LiNpO6P (space group P-1); r²SCAN shifted to the HSE06 gap; refractive index at 589 nm in a direction 40° from the a axis 1.76; index of refraction at 589 nm along a principal axis tilted 35° from b 1.78; refractive index at 589 nm at 45° to the c axis 1.81
SnGaIr2Sr (space group P4/nmm); r2SCAN; real part of the dielectric constant at a wavelength of 633 nm -2.2; imaginary dielectric function ε2(633 nm) 19
Ta2Co2RuIrZn2 (space group P-4m2); r2SCAN; imaginary dielectric function ε2 (interband only) at 3 eV 19; imaginary dielectric function ε2 (interband only) at 5 eV 11
Ag4RuLa5 (space group P4/mmm); r2SCAN; formation energy per atom -0.24 eV/atom
Cu2Ni (space group Pnma); r2SCAN; reflectivity (450 nm) 58 %; reflectivity (550 nm) 61 %; reflectivity (633 nm) 64 %; reflectivity (650 nm) 64 %
C15H17NO4 (space group P-1); r²SCAN+rVV10; average volume per atom 8.5 Å^3/atom
Ga3Ni2Y (space group P6/mmm); r2SCAN; imaginary dielectric function ε2 (interband only) at 3 eV 10; imaginary dielectric function ε2 (interband only) at 5 eV 9.6
Ga2Pd8Hf (space group C2/m); r2SCAN; ħω_p 3.87 eV; root-mean-square Fermi velocity 4.56 ×10⁵ m/s; interconnect figure of merit ρλ 16.2 ×10⁻¹⁶ Ω m²; minimum unscreened plasma frequency 3.44 eV; largest principal value of ωp 4.22 eV; product of bulk resistivity and mean free path (ρ0λ) along the optimal axis 13.7 ×10⁻¹⁶ Ω m²
CuAgBr2 (space group Cm); HSE06; theoretical smallest direct band-gap energy Eg,dir 2.56 eV; theoretical band gap in the presence of spin-orbit coupling 2.39 eV
Ba2Pd4As3P (space group P-4m2); r2SCAN; formation energy per atom -0.83 eV/atom
CuPO3F·2H2O (space group P2_1/c); r²SCAN+rVV10; in-plane electron effective mass 18 mₑ; density-of-states mass of conduction electrons 21 mₑ; Nc at 300 K 2.4e+21 cm⁻³; gap to the next-higher conduction band in the same spin channel 0.00 eV; hole effective mass mp* 8.1 mₑ; in-plane hole effective mass 5.4 mₑ
Ga5Pd3Ca2 (space group Ibam); r2SCAN; Ca 3d partial density of states at the Fermi level per eV per Ca atom 0.33; Pd 4d partial density of states at the Fermi level per eV per Pd atom 0.21; Ga 4s partial density of states at the Fermi level per eV per Ga atom 0.051; Ga 4p partial density of states at the Fermi level per eV per Ga atom 0.39